{"compound": "barium manganese oxide BaMn2O4", "space_group": "#60", "method": "r²SCAN+U", "heat of formation [eV per atom]": -2.39}
{"compound": "silver zinc gallium sulfide AgZn2GaS4", "space_group": "#121", "method": "r²SCAN+rVV10", "heat of formation [eV per atom]": -0.79}